Computed values

K2AgMnCl5 (No. 36)
functional: r2SCAN+U+rVV10
principal component of the electric field gradient at the silver site: 4.94 ×10²¹ V/m²
Ag quadrupolar asymmetry parameter η_Q: 0.59
principal component of the electric field gradient at the manganese site: -2.19 ×10²¹ V/m²
Mn quadrupolar asymmetry parameter η_Q: 0.11
magnitude of the Mn quadrupole coupling constant: 17.4 MHz
maximum manganese nuclear quadrupole resonance (NQR) frequency: 5.22 MHz

W4Mn (No. 87)
functional: r2SCAN
Bader volume averaged over W sites: 16.3 Å^3
Bader volume averaged over Mn sites: 11.6 Å^3

CrCmPoO6 (No. 163)
functional: r2SCAN
principal component of the electric field gradient at the oxygen site: 9.69 ×10²¹ V/m²
O quadrupolar asymmetry parameter η_Q: 0.74
magnitude of the O quadrupole coupling constant: 6.00 MHz
maximum oxygen nuclear quadrupole resonance (NQR) frequency: 1.66 MHz

Na4Pa3TaN8 (R-3m)
functional: r2SCAN
principal component of the electric field gradient at the protactinium site: 74.0 ×10²¹ V/m²
Pa quadrupolar asymmetry parameter η_Q: 0.09
principal component of the electric field gradient at the tantalum site: 13.8 ×10²¹ V/m²
Ta quadrupolar asymmetry parameter η_Q: 0.00
magnitude of the Ta quadrupole coupling constant: 1059 MHz
maximum tantalum nuclear quadrupole resonance (NQR) frequency: 227 MHz